Calculations on gaseous CHFI2 (name: fluorodiiodomethane) with binary-encounter-Bethe (BEB) theory on G0W0 levels//ωB97X-D3(BJ) (remark: not checked against measurements) yield a kiz (Maxwellian, Te = 2 eV) of 6.1e-16 m³/s, a kiz (Maxwellian, Te = 3 eV) of 4.5e-15 m³/s, a kiz (Maxwellian, Te = 5 eV) of 2.5e-14 m³/s and a kiz (Maxwellian, Te = 10 eV) of 1.1e-13 m³/s. With binary-encounter-Bethe (BEB) theory on G0W0 levels//ωB97X-D3(BJ), we obtain for gaseous CH3CHFCH3 (name: 2-fluoropropane) (remark: not checked against measurements) a kiz (Maxwellian, Te = 2 eV) of 7e-17 m³/s, a kiz (Maxwellian, Te = 3 eV) of 8.7e-16 m³/s, a kiz (Maxwellian, Te = 5 eV) of 7.9e-15 m³/s and a kiz (Maxwellian, Te = 10 eV) of 5.2e-14 m³/s. Calculations on gaseous GaH2Ph (name: dihydrido(phenyl)gallium) with binary-encounter-Bethe (BEB) theory on G0W0 levels//ωB97X-D3(BJ) (remark: not checked against measurements) yield a kiz (Maxwellian, Te = 2 eV) of 6.2e-16 m³/s, a kiz (Maxwellian, Te = 3 eV) of 4.6e-15 m³/s, a kiz (Maxwellian, Te = 5 eV) of 2.7e-14 m³/s and a kiz (Maxwellian, Te = 10 eV) of 1.3e-13 m³/s. With binary-encounter-Bethe (BEB) theory on G0W0 levels//ωB97X-D3(BJ), we obtain for gaseous In(NMe2) (name: (dimethylamido)indium) (remark: not checked against measurements) a kiz (Maxwellian, Te = 2 eV) of 9.1e-16 m³/s, a kiz (Maxwellian, Te = 3 eV) of 5.1e-15 m³/s, a kiz (Maxwellian, Te = 5 eV) of 2.5e-14 m³/s and a kiz (Maxwellian, Te = 10 eV) of 1.1e-13 m³/s. Calculations on gaseous Pt(MeCp)HMe2 (name: hydridodimethyl(methylcyclopentadienyl)platinum) with binary-encounter-Bethe (BEB) theory on G0W0 levels//ωB97X-D3(BJ) (remark: not checked against measurements) yield a kiz (Maxwellian, Te = 2 eV) of 1.2e-15 m³/s, a kiz (Maxwellian, Te = 3 eV) of 8.2e-15 m³/s, a kiz (Maxwellian, Te = 5 eV) of 4.7e-14 m³/s and a kiz (Maxwellian, Te = 10 eV) of 2.2e-13 m³/s. With binary-encounter-Bethe (BEB) theory on Hartree-Fock orbitals with an ωB97M-V threshold, we obtain for gaseous BMe3(OMe2) (name: (dimethyl ether)trimethylboron) (remark: not checked against measurements) a kiz (Maxwellian, Te = 2 eV) of 3.7e-16 m³/s, a kiz (Maxwellian, Te = 3 eV) of 3.1e-15 m³/s, a kiz (Maxwellian, Te = 5 eV) of 2.2e-14 m³/s and a kiz (Maxwellian, Te = 10 eV) of 1.2e-13 m³/s. Calculations on gaseous GeF(OH)2 (name: fluorodihydroxogermanium) with binary-encounter-Bethe (BEB) theory on G0W0 levels//ωB97X-D3(BJ) (remark: not checked against measurements) yield a kiz (Maxwellian, Te = 2 eV) of 1e-16 m³/s, a kiz (Maxwellian, Te = 3 eV) of 9.7e-16 m³/s, a kiz (Maxwellian, Te = 5 eV) of 7.5e-15 m³/s and a kiz (Maxwellian, Te = 10 eV) of 4.5e-14 m³/s. With binary-encounter-Bethe (BEB) theory on G0W0 levels//ωB97X-D3(BJ), we obtain for gaseous W(NtBu)2 (name: bis(tert-butylimido)tungsten) (remark: not checked against measurements; spin-contaminated) a kiz (Maxwellian, Te = 2 eV) of 1.9e-15 m³/s, a kiz (Maxwellian, Te = 3 eV) of 1.1e-14 m³/s, a kiz (Maxwellian, Te = 5 eV) of 5.7e-14 m³/s and a kiz (Maxwellian, Te = 10 eV) of 2.6e-13 m³/s. With binary-encounter-Bethe (BEB) theory on G0W0 levels//ωB97X-D3(BJ), we obtain for gaseous TaF5(OMe2) (name: (dimethyl ether)pentafluorotantalum) (remark: not checked against measurements) a kiz (Maxwellian, Te = 2 eV) of 6.6e-17 m³/s, a kiz (Maxwellian, Te = 3 eV) of 1e-15 m³/s, a kiz (Maxwellian, Te = 5 eV) of 1.1e-14 m³/s and a kiz (Maxwellian, Te = 10 eV) of 7.8e-14 m³/s. Calculations on gaseous RhH(OAc)2 (name: bis(acetato)hydridorhodium) with binary-encounter-Bethe (BEB) theory on G0W0 levels//ωB97X-D3(BJ) (remark: not checked against measurements) yield a kiz (Maxwellian, Te = 2 eV) of 4.5e-16 m³/s, a kiz (Maxwellian, Te = 3 eV) of 3.8e-15 m³/s, a kiz (Maxwellian, Te = 5 eV) of 2.6e-14 m³/s and a kiz (Maxwellian, Te = 10 eV) of 1.4e-13 m³/s. Calculations on gaseous Si(OH)3(OEt) (name: ethoxytrihydroxysilane) with binary-encounter-Bethe (BEB) theory on G0W0 levels//ωB97X-D3(BJ) (remark: not checked against measurements) yield a kiz (Maxwellian, Te = 2 eV) of 1.7e-16 m³/s, a kiz (Maxwellian, Te = 3 eV) of 1.8e-15 m³/s, a kiz (Maxwellian, Te = 5 eV) of 1.5e-14 m³/s and a kiz (Maxwellian, Te = 10 eV) of 9.2e-14 m³/s. With binary-encounter-Bethe (BEB) theory on Hartree-Fock orbitals with an ωB97M-V threshold, we obtain for gaseous AlMe(OMe)2 (name: dimethoxo(methyl)aluminium) (remark: not checked against measurements) a kiz (Maxwellian, Te = 2 eV) of 2e-16 m³/s and a kiz (Maxwellian, Te = 3 eV) of 2e-15 m³/s.